Relaxed structures from a DFT study of these cases:
- Hf(NO3)4 adsorbed on a full inhibitor layer of bis(dimethylamino)dimethylsilane (bound by SiMe2(NMe2)2 + H* → SiC4H12N* + C2H7N; 1.7 per nm²) on amorphous HfO2 with 6.7 OH per nm²
- the reaction O-H* + Hf(NO3)4 → O-Hf(NO3)3* + HNO3 at a full inhibitor layer of bis(dimethylamino)dimethylsilane (bound by SiMe2(NMe2)2 + H* → SiC4H12N* + C2H7N; 1.7 per nm²) on amorphous HfO2 with 6.7 OH per nm²
- the reaction O-[C4H12NSi]* + Hf(NO3)4 → O-Hf(NO3)3* + [C4H12NSi]NO3 at a full inhibitor layer of bis(dimethylamino)dimethylsilane (bound by SiMe2(NMe2)2 + H* → SiC4H12N* + C2H7N; 1.7 per nm²) on amorphous HfO2 with 6.7 OH per nm²
- Hf(NO3)4 adsorbed on a full inhibitor layer of bis(dimethylamino)dimethylsilane (bound by SiMe2(NMe2)2 + H* → SiC4H12N* + C2H7N; 1.7 per nm²), less one molecule per cell, on amorphous HfO2 with 6.7 OH per nm²
- the reaction Hf(NO3)4 → Hf(NO3)3* + NO3* at a full inhibitor layer of bis(dimethylamino)dimethylsilane (bound by SiMe2(NMe2)2 + H* → SiC4H12N* + C2H7N; 1.7 per nm²), less one molecule per cell, on amorphous HfO2 with 6.7 OH per nm²
- the reaction O-H* + Hf(NO3)4 → O-Hf(NO3)3* + HNO3 at a full inhibitor layer of bis(dimethylamino)dimethylsilane (bound by SiMe2(NMe2)2 + H* → SiC4H12N* + C2H7N; 1.7 per nm²), less one molecule per cell, on amorphous HfO2 with 6.7 OH per nm²
- the reaction O-[C4H12NSi]* + Hf(NO3)4 → O-Hf(NO3)3* + [C4H12NSi]NO3 at a full inhibitor layer of bis(dimethylamino)dimethylsilane (bound by SiMe2(NMe2)2 + H* → SiC4H12N* + C2H7N; 1.7 per nm²), less one molecule per cell, on amorphous HfO2 with 6.7 OH per nm²

They can include metastable forms and reference structures, such as a clean host or a free molecule. Learned potentials proposed many of the starting structures, and made any amorphous part.

A slab (C8H36Hf29N6O75Si2), relaxed in r2SCAN+rVV10 with the first 49 atoms held:
156
Lattice="11.0452 0 0 -0.3012 10.8186 0 0 0 32.5" pbc="T T F"
H 3.936 6.808 6
O 4.147 7.473 6.655
H 0.503 1.544 7.021
H 2.618 3.776 7.005
O 1.034 0.885 7.479
O 1.971 3.436 7.627
H 6.892 8.544 7.691
O 1.544 9.102 7.869
O 9.528 8.735 8.066
Hf 3.057 7.979 8.209
H 4.377 10.627 8.22
O 2.018 6.307 8.3
O 4.565 9.685 8.312
O 6.901 8.257 8.61
Hf -0.088 9.996 8.559
O 10.165 4.413 8.75
Hf 2.333 1.742 8.914
O 4.261 1.958 8.916
Hf 1.026 4.792 8.981
H 6.879 6.044 8.958
O 9.872 0.572 9.287
O 6.962 5.309 9.578
O 7.571 2.533 9.751
Hf 8.725 8.243 9.782
O 1.72 0.124 9.932
Hf 5.617 9.168 10.042
O 1.548 3.061 10.13
Hf 8.717 4.309 10.109
O 3.958 7.954 10.117
Hf 5.618 2.347 10.356
O 9.403 6.454 10.389
O 10.53 9.066 10.431
O 5.564 0.263 10.567
Hf 8.797 1.012 10.78
O 7.66 9.826 10.836
O 0.983 5.385 10.872
O 5.046 4.194 10.951
O 6.887 7.56 10.973
O 9.74 2.813 11.216
Hf 6.206 5.764 11.69
O 1.466 8.172 11.661
Hf 0.733 10.249 11.7
Hf -0.152 6.857 11.828
Hf 0.517 3.438 11.92
O 7.726 4.499 11.956
O 4.279 2.079 12.061
O 6.846 1.814 12.203
Hf 3.387 7.977 12.179
O 5.192 9.052 12.168
O 9.988 0.172 12.245
O 1.014 1.5 12.36
O 4.17 6.125 12.358
Hf 5.159 0.296 12.65
O 10.294 5.043 12.616
O 2.793 10.173 12.554
Hf 4.029 3.933 12.811
O 9.427 8.097 12.801
Hf 7.376 8.736 12.758
O 2.058 4.034 13.146
O 6.719 6.94 13.467
O 6.693 10.491 13.541
Hf 7.471 3.156 13.587
O 5.786 4.326 13.611
O 0.47 9.906 13.721
Hf 10.787 1.06 13.976
O 0.432 6.801 13.969
O 8.875 1.769 14.236
O -0.038 3.171 14.23
O 3.041 8.111 14.272
O 4.429 0.118 14.532
Hf 10.201 5.142 14.607
O 8.252 4.823 14.661
Hf 10.159 8.616 14.738
O 3.824 2.737 14.75
O 7.956 8.792 14.841
Hf 2.26 10.121 14.773
H 5.775 4.906 14.923
O 1.578 1.202 15.079
O 6.567 1.965 15.093
Hf 1.892 3.274 15.069
Hf 7.927 0.213 15.214
O 3.11 5.152 15.219
O 9.644 10.522 15.33
Hf 7.43 6.754 15.353
Hf 1.963 6.882 15.401
O 9.473 6.864 15.588
O 5.862 5.368 15.853
O 1.001 8.654 15.866
Hf 4.886 1.472 16.004
O 0.619 4.996 16.1
O 6.119 10.764 16.646
O 8.899 3.539 16.79
H 5.969 9.816 16.814
O 3.113 10.74 16.792
Hf 4.246 4.877 16.927
O 6.63 7.728 16.916
O 8.914 1.402 17.148
N 9.48 2.496 17.057
O 2.209 3.517 17.215
O 3.018 6.665 17.203
O 10.766 2.549 17.25
O 4.672 2.958 17.368
H 2.73 2.819 17.645
H 6.128 7.229 17.57
H 0.694 0.605 17.843
H 3.01 7.425 17.856
O 9.667 5.723 18.023
Hf 0.475 4.454 18.132
H 0.25 9.698 18.113
O 0.512 6.689 18.246
N 10.279 6.832 18.21
O 9.726 7.882 18.341
Si 2.576 10.448 18.321
H 6.95 3.458 18.408
H 5.096 9.27 18.435
C 0.746 10.602 18.466
O 5.114 5.553 18.648
N 3.08 8.853 18.906
H 6.73 1.875 19.166
C 4.509 8.781 19.209
H 3.509 1.845 19.275
H 4.823 7.738 19.252
H 4.855 0.717 19.362
C 6.928 2.929 19.357
O 9.917 3.487 19.419
O 2.294 4.902 19.442
C 3.772 0.811 19.473
H 8.115 5.622 19.484
H 0.431 10.801 19.493
O 1.355 2.987 19.672
H 4.97 3.148 19.815
H 7.869 3.035 19.88
H 1.246 8.457 19.876
N 2.234 3.798 20.095
Si 5.744 5.367 20.104
H 7.407 7.103 20.078
C 2.313 8.36 20.057
N 5.847 3.483 20.226
C 7.454 6.023 20.248
H 2.529 7.302 20.222
H 4.75 9.255 20.173
O -0.121 5.124 20.336
H 3.507 0.594 20.512
N 10.089 4.18 20.481
O 2.963 3.546 21.023
H 2.571 8.905 20.979
H 7.89 5.86 21.235
H 6.019 1.84 21.537
O 9.513 3.939 21.512
H 3.698 5.771 21.499
C 4.76 5.986 21.549
C 5.96 2.926 21.598
H 4.89 7.071 21.587
H 6.874 3.31 22.051
H 5.092 3.214 22.182
H 5.15 5.593 22.491

A slab (C8H36Hf28N2O63Si2), relaxed in r2SCAN+rVV10 with the first 49 atoms held:
139
Lattice="11.0452 0 0 -0.3012 10.8186 0 0 0 30" pbc="T T F"
H 3.936 6.808 6
O 4.147 7.473 6.655
H 0.503 1.544 7.021
H 2.618 3.776 7.005
O 1.034 0.885 7.479
O 1.971 3.436 7.627
H 6.892 8.544 7.691
O 1.544 9.102 7.87
O 9.528 8.735 8.066
Hf 3.057 7.979 8.209
H 4.377 10.627 8.22
O 2.018 6.307 8.3
O 4.565 9.685 8.312
O 6.901 8.257 8.61
Hf -0.088 9.996 8.559
O 10.165 4.413 8.75
Hf 2.333 1.742 8.914
O 4.261 1.958 8.916
Hf 1.026 4.792 8.981
H 6.879 6.044 8.958
O 9.872 0.572 9.287
O 6.962 5.309 9.578
O 7.571 2.533 9.751
Hf 8.725 8.243 9.782
O 1.72 0.124 9.932
Hf 5.617 9.168 10.042
O 1.548 3.061 10.13
Hf 8.717 4.309 10.109
O 3.958 7.954 10.117
Hf 5.618 2.347 10.356
O 9.403 6.454 10.389
O 10.53 9.066 10.431
O 5.564 0.263 10.567
Hf 8.797 1.012 10.78
O 7.66 9.826 10.836
O 0.983 5.385 10.872
O 5.046 4.194 10.951
O 6.887 7.56 10.973
O 9.74 2.813 11.216
Hf 6.206 5.764 11.69
O 1.466 8.172 11.661
Hf 0.733 10.249 11.7
Hf -0.152 6.857 11.828
Hf 0.517 3.438 11.92
O 7.726 4.499 11.956
O 4.279 2.079 12.061
O 6.846 1.814 12.203
Hf 3.387 7.977 12.179
O 5.192 9.052 12.168
O 9.967 0.173 12.263
O 4.179 6.119 12.343
O 0.996 1.488 12.353
O 2.79 10.185 12.548
Hf 5.152 0.298 12.633
O 10.292 5.039 12.599
Hf 7.384 8.702 12.739
Hf 4.039 3.968 12.814
O 9.41 8.102 12.79
O 2.075 3.966 13.15
O 6.75 6.896 13.465
O 6.697 10.465 13.483
Hf 7.491 3.145 13.594
O 5.805 4.293 13.611
O 0.457 9.911 13.732
O 0.385 6.876 13.915
Hf 10.794 1.066 13.996
O -0.056 3.158 14.224
O 3.019 8.121 14.239
O 8.867 1.741 14.271
O 4.449 0.094 14.53
Hf 10.239 5.158 14.585
Hf 10.16 8.604 14.743
O 8.293 4.713 14.817
O 7.945 8.772 14.836
Hf 2.256 10.086 14.764
H 5.786 4.922 14.917
O 3.87 2.795 14.964
Hf 7.907 0.148 15.135
O 1.567 1.222 15.093
O 6.557 1.886 15.057
Hf 1.884 3.325 15.12
O 3.231 5.226 15.06
Hf 7.444 6.72 15.37
Hf 1.939 6.806 15.361
O 9.626 10.526 15.394
O 9.48 6.85 15.628
O 0.764 5.047 15.827
O 5.869 5.384 15.834
O 1.003 8.628 15.858
Hf 4.889 1.409 16.003
O 6.234 10.777 16.706
O 3.114 10.731 16.772
Hf 4.197 4.843 16.862
O 6.726 7.66 16.996
H 6.13 9.851 16.988
O 2.438 3.606 17.206
O 2.969 6.61 17.174
O 5.037 2.947 17.415
H 1.712 4.158 17.527
H 8.172 3.044 17.584
H 7.689 4.732 17.605
H 6.143 7.165 17.588
H 3.009 7.407 17.772
H 0.113 9.952 17.76
H 0.721 0.862 17.86
H 5.747 3.075 18.13
C 7.985 3.899 18.244
Si 2.488 10.481 18.273
C 0.649 10.716 18.321
O 5.086 5.521 18.553
H 4.981 9.231 18.708
H 8.922 4.16 18.753
N 2.909 8.849 18.833
H 3.25 1.903 19.195
N 6.91 3.593 19.188
H 0.959 8.204 19.294
H 0.279 10.734 19.349
C 3.574 0.891 19.446
H 4.667 0.876 19.42
H 4.554 7.687 19.443
C 4.268 8.74 19.372
H 7.532 1.608 19.474
H 7.708 6.761 19.475
C 1.951 8.218 19.744
Si 6.001 4.991 19.785
H 2.255 7.182 19.931
C 7.277 2.492 20.071
C 7.173 6.333 20.326
H 4.36 9.196 20.369
H 3.266 0.675 20.474
H 6.443 2.231 20.721
H 8.148 2.731 20.698
H 1.891 8.726 20.718
H 6.637 7.149 20.817
H 4.323 3.544 20.89
H 7.913 5.952 21.036
C 4.933 4.401 21.189
H 4.252 5.204 21.483
H 5.51 4.119 22.072

A slab (C8H36Hf29N6O75Si2), relaxed in r2SCAN+rVV10 with the first 49 atoms held:
156
Lattice="11.0452 0 0 -0.3012 10.8186 0 0 0 32.5" pbc="T T F"
H 3.936 6.808 6
O 4.147 7.473 6.655
H 0.503 1.544 7.021
H 2.618 3.776 7.005
O 1.034 0.885 7.479
O 1.971 3.436 7.627
H 6.892 8.544 7.691
O 1.544 9.102 7.869
O 9.528 8.735 8.066
Hf 3.057 7.979 8.209
H 4.377 10.627 8.22
O 2.018 6.307 8.3
O 4.565 9.685 8.312
O 6.901 8.257 8.61
Hf -0.088 9.996 8.559
O 10.165 4.413 8.75
Hf 2.333 1.742 8.914
O 4.261 1.958 8.916
Hf 1.026 4.792 8.981
H 6.879 6.044 8.958
O 9.872 0.572 9.287
O 6.962 5.309 9.578
O 7.571 2.533 9.751
Hf 8.725 8.243 9.782
O 1.72 0.124 9.932
Hf 5.617 9.168 10.042
O 1.548 3.061 10.13
Hf 8.717 4.309 10.109
O 3.958 7.954 10.117
Hf 5.618 2.347 10.356
O 9.403 6.454 10.389
O 10.53 9.066 10.431
O 5.564 0.263 10.567
Hf 8.797 1.012 10.78
O 7.66 9.826 10.836
O 0.983 5.385 10.872
O 5.046 4.194 10.951
O 6.887 7.56 10.973
O 9.74 2.813 11.216
Hf 6.206 5.764 11.69
O 1.466 8.172 11.661
Hf 0.733 10.249 11.7
Hf -0.152 6.857 11.828
Hf 0.517 3.438 11.92
O 7.726 4.499 11.956
O 4.279 2.079 12.061
O 6.846 1.814 12.203
Hf 3.387 7.977 12.179
O 5.192 9.052 12.168
O 9.966 0.177 12.263
O 0.996 1.492 12.353
O 4.181 6.117 12.351
O 2.781 10.183 12.546
Hf 5.171 0.302 12.627
O 10.29 5.037 12.598
Hf 7.386 8.696 12.742
Hf 4.047 3.959 12.828
O 9.407 8.099 12.792
O 2.078 3.986 13.16
O 6.744 6.894 13.476
O 6.714 10.466 13.473
Hf 7.481 3.154 13.595
O 5.799 4.3 13.652
O 0.445 9.909 13.728
O 0.376 6.872 13.917
Hf 10.791 1.07 13.996
O -0.053 3.163 14.225
O 3.014 8.11 14.235
O 8.866 1.754 14.279
O 4.466 0.058 14.511
Hf 10.238 5.157 14.583
Hf 10.158 8.602 14.747
Hf 2.253 10.077 14.743
O 8.281 4.733 14.801
O 7.943 8.768 14.839
O 3.858 2.757 14.92
O 6.546 1.876 15.034
Hf 7.908 0.152 15.133
O 1.555 1.225 15.087
Hf 1.887 3.326 15.124
H 5.767 4.914 15.05
O 3.234 5.203 15.129
Hf 7.442 6.716 15.381
Hf 1.937 6.8 15.364
O 9.623 10.527 15.395
O 9.476 6.845 15.639
O 0.761 5.046 15.834
O 5.86 5.395 15.949
O 0.994 8.621 15.852
Hf 4.874 1.391 15.964
O 3.087 10.729 16.7
O 6.225 10.777 16.69
H 9.493 2.904 16.78
Hf 4.149 4.899 16.969
O 6.781 7.702 17.015
H 6.146 9.853 16.987
H 7.862 3.439 17.216
O 2.447 3.584 17.231
O 2.977 6.682 17.168
O 5.052 2.958 17.382
H 9.225 4.56 17.357
C 8.922 3.519 17.491
H 1.697 4.082 17.585
H 6.249 7.255 17.68
H 2.924 7.522 17.746
H 0.038 10.172 17.66
H 0.783 1.044 17.909
H 5.481 2.871 18.244
Si 2.453 10.493 18.198
C 0.937 0.025 18.277
H 9.392 1.062 18.371
H 4.871 9.271 18.471
N 2.831 8.844 18.709
H 0.248 5.345 18.823
H 9.845 6.349 18.836
H 7.75 1.515 18.877
N 9.171 3.087 18.856
O 4.695 5.335 18.887
C 8.817 1.691 19.06
H 3.386 1.859 19.06
H 4.536 7.696 19.188
C 4.224 8.741 19.17
H 4.722 0.735 19.32
C 3.634 0.836 19.343
H 0.865 8.373 19.255
H 0.277 10.807 19.309
C 10.455 5.671 19.439
C 1.871 8.27 19.661
H 2.073 7.207 19.796
H 9.042 1.373 20.077
O 5.794 3.117 20.068
Si 9.457 4.241 20.052
O 7.801 5.001 20.214
H 4.371 9.16 20.17
H 10.86 6.238 20.277
H 3.316 0.689 20.377
O 2.405 4.857 20.375
O 1.285 2.989 20.567
H 1.914 8.747 20.649
N 2.29 3.624 20.718
Hf 4.621 4.926 20.752
N 7.591 5.932 21.121
N 6.189 2.761 21.243
O 3.366 3.141 21.206
O 6.385 6.222 21.302
O 3.927 6.932 21.393
O 6.774 1.742 21.462
H 10.172 2.567 21.709
C 9.717 3.555 21.749
O 8.497 6.449 21.708
O 5.894 3.625 22.138
H 8.777 3.47 22.298
H 10.382 4.203 22.322
N 3.582 6.592 22.593
O 3.827 5.362 22.85
O 3.081 7.354 23.362

A slab (C4H24Hf29N4O72Si), relaxed in r2SCAN+rVV10 with the first 49 atoms held:
134
Lattice="11.0452 0 0 -0.3012 10.8186 0 0 0 32.5" pbc="T T F"
H 3.936 6.808 6
O 4.147 7.473 6.655
H 0.503 1.544 7.021
H 2.618 3.776 7.005
O 1.034 0.885 7.479
O 1.971 3.436 7.627
H 6.892 8.544 7.691
O 1.544 9.102 7.869
O 9.528 8.735 8.066
Hf 3.057 7.979 8.209
H 4.377 10.627 8.22
O 2.018 6.307 8.3
O 4.565 9.685 8.312
O 6.901 8.257 8.61
Hf -0.088 9.996 8.559
O 10.165 4.413 8.75
Hf 2.333 1.742 8.914
O 4.261 1.958 8.916
Hf 1.026 4.792 8.981
H 6.879 6.044 8.958
O 9.872 0.572 9.287
O 6.962 5.309 9.578
O 7.571 2.533 9.751
Hf 8.725 8.243 9.782
O 1.72 0.124 9.932
Hf 5.617 9.168 10.042
O 1.548 3.061 10.13
Hf 8.717 4.309 10.109
O 3.958 7.954 10.117
Hf 5.618 2.347 10.356
O 9.403 6.454 10.389
O 10.53 9.066 10.431
O 5.564 0.263 10.567
Hf 8.797 1.012 10.78
O 7.66 9.826 10.836
O 0.983 5.385 10.872
O 5.046 4.194 10.951
O 6.887 7.56 10.973
O 9.74 2.813 11.216
Hf 6.206 5.764 11.69
O 1.466 8.172 11.661
Hf 0.733 10.249 11.7
Hf -0.152 6.857 11.828
Hf 0.517 3.438 11.92
O 7.726 4.499 11.956
O 4.279 2.079 12.061
O 6.846 1.814 12.203
Hf 3.387 7.977 12.179
O 5.192 9.052 12.168
O 9.951 0.165 12.268
O 0.975 1.474 12.34
O 4.175 6.114 12.326
O 2.798 10.174 12.547
Hf 5.16 0.304 12.632
O 10.299 5.033 12.595
Hf 4.017 4.011 12.753
O 9.404 8.103 12.771
Hf 7.378 8.692 12.754
O 2.092 3.83 13.177
O 6.761 6.86 13.478
O 6.675 10.453 13.51
Hf 7.481 3.13 13.612
O 5.755 4.226 13.614
O 0.455 9.91 13.727
O 0.389 6.869 13.899
Hf 10.782 1.066 13.995
O -0.073 3.149 14.228
O 3.027 8.12 14.234
O 8.848 1.724 14.253
O 4.384 0.21 14.521
Hf 10.218 5.147 14.581
Hf 10.145 8.598 14.726
O 8.278 4.691 14.787
O 7.96 8.768 14.83
Hf 2.239 10.081 14.761
H 5.789 4.815 14.926
O 3.2 5.204 14.973
O 1.574 1.22 15.087
O 6.531 1.868 15.082
Hf 7.918 0.136 15.155
Hf 1.846 3.314 15.181
Hf 1.931 6.804 15.349
O 3.885 2.873 15.408
Hf 7.401 6.699 15.411
O 9.635 10.52 15.39
O 9.457 6.85 15.565
O 0.757 5.049 15.816
O 1.004 8.61 15.843
O 5.876 5.237 15.859
Hf 4.944 1.29 16.083
O 6.262 7.871 16.63
O 6.202 10.637 16.655
Hf 4.118 4.741 16.776
H 6.098 9.655 16.778
O 3.117 10.618 16.782
O 3.036 6.556 17.116
H 5.609 7.429 17.184
O 2.375 3.595 17.303
O 7.928 2.936 17.439
O 10.098 2.721 17.527
O 7.849 5.739 17.568
O 5.211 2.816 17.703
H 0.638 0.516 17.8
H 1.663 4.065 17.755
H 3.074 7.343 17.754
H 0.124 9.591 17.883
N 9.072 3.131 18.01
Si 2.483 10.288 18.272
C 0.639 10.433 18.341
H 4.637 2.561 18.443
O 8.698 7.577 18.435
O 5.13 5.262 18.482
N 8.101 6.556 18.576
H 5.052 9.194 18.671
Hf 6.698 4.22 18.782
N 3.004 8.676 18.811
O 9.011 3.791 19.091
H 3.061 1.714 19.252
H 1.093 7.949 19.346
C 4.383 8.638 19.329
H 4.732 7.601 19.382
H 0.303 10.536 19.377
C 3.492 0.729 19.468
H 4.585 0.78 19.469
O 7.633 6.12 19.66
C 2.097 8.015 19.763
O 6.57 2.288 19.935
H 2.457 7 19.956
H 4.455 9.072 20.334
H 3.195 0.483 20.491
H 2.047 8.538 20.728
O 6.55 4.167 20.96
N 6.531 2.879 21.079
O 6.477 2.314 22.123

A slab (C4H25Hf29N5O75Si), relaxed in r2SCAN+rVV10 with the first 49 atoms held:
139
Lattice="11.0452 0 0 -0.3012 10.8186 0 0 0 30" pbc="T T F"
H 3.936 6.808 6
O 4.147 7.473 6.655
H 0.503 1.544 7.021
H 2.618 3.776 7.005
O 1.034 0.885 7.479
O 1.971 3.436 7.627
H 6.892 8.544 7.691
O 1.544 9.102 7.87
O 9.528 8.735 8.066
Hf 3.057 7.979 8.209
H 4.377 10.627 8.22
O 2.018 6.307 8.3
O 4.565 9.685 8.312
O 6.901 8.257 8.61
Hf -0.088 9.996 8.559
O 10.165 4.413 8.75
Hf 2.333 1.742 8.914
O 4.261 1.958 8.916
Hf 1.026 4.792 8.981
H 6.879 6.044 8.958
O 9.872 0.572 9.287
O 6.962 5.309 9.578
O 7.571 2.533 9.751
Hf 8.725 8.243 9.782
O 1.72 0.124 9.932
Hf 5.617 9.168 10.042
O 1.548 3.061 10.13
Hf 8.717 4.309 10.109
O 3.958 7.954 10.117
Hf 5.618 2.347 10.356
O 9.403 6.454 10.389
O 10.53 9.066 10.431
O 5.564 0.263 10.567
Hf 8.797 1.012 10.78
O 7.66 9.826 10.836
O 0.983 5.385 10.872
O 5.046 4.194 10.951
O 6.887 7.56 10.973
O 9.74 2.813 11.216
Hf 6.206 5.764 11.69
O 1.466 8.172 11.661
Hf 0.733 10.249 11.7
Hf -0.152 6.857 11.828
Hf 0.517 3.438 11.92
O 7.726 4.499 11.956
O 4.279 2.079 12.061
O 6.846 1.814 12.203
Hf 3.387 7.977 12.179
O 5.192 9.052 12.168
O 9.907 0.164 12.309
O 0.954 1.463 12.347
O 4.176 6.108 12.328
O 2.751 10.166 12.54
Hf 5.185 0.311 12.635
O 10.32 5.038 12.602
Hf 7.433 8.735 12.742
Hf 4.027 4 12.789
O 9.423 8.067 12.8
O 2.082 3.861 13.162
O 6.744 6.934 13.467
O 6.686 10.459 13.516
Hf 7.475 3.11 13.618
O 5.786 4.253 13.609
O 0.379 9.916 13.77
Hf 10.802 1.067 14
O 0.373 6.886 13.952
O -0.075 3.135 14.211
O 3.055 8.097 14.219
O 8.876 1.702 14.323
O 4.392 0.23 14.463
Hf 10.22 5.124 14.586
O 8.256 4.707 14.703
Hf 2.279 10.077 14.725
Hf 10.212 8.519 14.832
O 8.072 8.862 14.831
H 5.823 4.832 14.935
O 3.254 5.189 14.992
O 1.571 1.205 15.074
O 6.539 1.858 15.062
Hf 7.873 0.156 15.195
Hf 1.865 3.304 15.171
O 3.882 2.852 15.254
Hf 7.384 6.675 15.334
Hf 1.984 6.769 15.357
O 9.412 6.771 15.586
O 0.782 5.039 15.785
O 1.088 8.607 15.838
O 9.677 10.602 15.779
O 5.916 5.276 15.857
Hf 4.909 1.326 16.103
O 3.223 10.575 16.619
O 6.1 10.629 16.598
O 6.419 7.78 16.704
Hf 4.209 4.633 16.805
H 6 9.672 16.806
O 9.06 3.608 16.954
N 9.404 2.479 17.131
O 10.618 2.098 17.172
O 2.371 3.569 17.25
O 2.96 6.438 17.154
O 8.553 1.508 17.316
H 5.817 7.315 17.298
O 10.029 8.705 17.324
H 2.614 10.542 17.367
O 5.086 2.811 17.565
H 1.682 4.113 17.65
Hf 9.829 10.782 17.884
H 3.088 6.882 17.994
O 0.967 10.789 17.953
O 7.93 9.735 18.335
H 5.58 2.969 18.433
H 8.093 5.291 18.364
N 10.476 8.225 18.446
O 4.93 5.483 18.48
O -0.179 7.108 18.568
H 7.626 6.91 18.897
N 1.392 0.71 19.022
C 7.688 5.862 19.205
O 10.446 9.11 19.362
N 7.665 10.4 19.406
O 2.457 1 19.472
O 0.272 1.054 19.503
O 8.889 0.416 19.705
Si 5.987 5.28 19.693
H 8.125 3.26 20.032
N 6.034 3.542 20.006
H 8.405 5.798 20.027
O 6.669 10.242 20.046
H 3.938 3.396 20.196
H 4.822 1.925 20.6
C 7.247 3.015 20.631
H 7.182 1.93 20.708
C 4.84 3.015 20.678
H 5.43 7.288 21.01
C 5.401 6.211 21.195
H 4.373 5.947 21.454
H 7.402 3.408 21.647
H 4.81 3.281 21.743
H 6.027 6.013 22.069

A slab (C4H25Hf28NO63Si), relaxed in r2SCAN+rVV10 with the first 49 atoms held:
122
Lattice="11.0452 0 0 -0.3012 10.8186 0 0 0 30" pbc="T T F"
H 3.936 6.808 6
O 4.147 7.473 6.655
H 0.503 1.544 7.021
H 2.618 3.776 7.005
O 1.034 0.885 7.479
O 1.971 3.436 7.627
H 6.892 8.544 7.691
O 1.544 9.102 7.87
O 9.528 8.735 8.066
Hf 3.057 7.979 8.209
H 4.377 10.627 8.22
O 2.018 6.307 8.3
O 4.565 9.685 8.312
O 6.901 8.257 8.61
Hf -0.088 9.996 8.559
O 10.165 4.413 8.75
Hf 2.333 1.742 8.914
O 4.261 1.958 8.916
Hf 1.026 4.792 8.981
H 6.879 6.044 8.958
O 9.872 0.572 9.287
O 6.962 5.309 9.578
O 7.571 2.533 9.751
Hf 8.725 8.243 9.782
O 1.72 0.124 9.932
Hf 5.617 9.168 10.042
O 1.548 3.061 10.13
Hf 8.717 4.309 10.109
O 3.958 7.954 10.117
Hf 5.618 2.347 10.356
O 9.403 6.454 10.389
O 10.53 9.066 10.431
O 5.564 0.263 10.567
Hf 8.797 1.012 10.78
O 7.66 9.826 10.836
O 0.983 5.385 10.872
O 5.046 4.194 10.951
O 6.887 7.56 10.973
O 9.74 2.813 11.216
Hf 6.206 5.764 11.69
O 1.466 8.172 11.661
Hf 0.733 10.249 11.7
Hf -0.152 6.857 11.828
Hf 0.517 3.438 11.92
O 7.726 4.499 11.956
O 4.279 2.079 12.061
O 6.846 1.814 12.203
Hf 3.387 7.977 12.179
O 5.192 9.052 12.168
O 9.971 0.17 12.258
O 0.997 1.489 12.349
O 4.181 6.119 12.348
O 2.792 10.183 12.545
Hf 5.153 0.296 12.628
O 10.295 5.046 12.6
Hf 7.385 8.705 12.741
Hf 4.043 3.965 12.815
O 9.407 8.103 12.787
O 2.08 3.958 13.149
O 6.749 6.894 13.472
O 6.695 10.469 13.482
Hf 7.502 3.146 13.59
O 5.811 4.297 13.603
O 0.453 9.914 13.734
O 0.381 6.896 13.925
Hf 10.796 1.071 13.994
O -0.065 3.164 14.216
O 3.001 8.113 14.243
O 8.87 1.735 14.251
O 4.452 0.095 14.526
Hf 10.231 5.17 14.584
Hf 10.149 8.608 14.747
O 8.29 4.708 14.813
O 7.95 8.779 14.829
Hf 2.252 10.085 14.76
H 5.805 4.877 14.925
O 3.903 2.836 15
Hf 7.914 0.148 15.133
O 1.563 1.243 15.091
O 6.581 1.908 15.073
Hf 1.86 3.343 15.128
O 3.211 5.226 15.084
Hf 7.419 6.706 15.371
Hf 1.913 6.821 15.391
O 9.628 10.533 15.398
O 9.456 6.855 15.628
O 0.767 5.064 15.795
O 5.884 5.312 15.857
O 0.996 8.637 15.878
Hf 4.914 1.396 15.994
O 3.111 10.739 16.699
O 6.227 10.761 16.685
Hf 4.184 4.751 16.829
O 6.588 7.726 16.899
H 6.1 9.831 16.952
O 2.39 3.555 17.204
O 3.002 6.537 17.191
O 4.911 2.816 17.53
H 5.986 7.239 17.476
H 2.519 10.735 17.455
H 7.912 4.436 17.637
H 2.677 2.765 17.673
H 3.082 7.004 18.023
H 8.154 6.089 18.234
H 5.398 2.909 18.426
C 7.937 5.06 18.536
O 5.054 5.467 18.531
H 8.775 4.731 19.156
H 7.908 2.523 19.432
Si 6.314 5.015 19.448
N 6.012 3.315 19.869
H 6.776 1.381 20.159
C 7.122 2.42 20.179
H 4.059 3.768 20.498
H 4.51 2.063 20.658
H 6.628 7.097 20.73
C 4.874 3.091 20.76
C 6.384 6.063 20.987
H 7.555 2.611 21.171
H 5.424 6.069 21.508
H 7.146 5.708 21.685
H 5.135 3.253 21.815
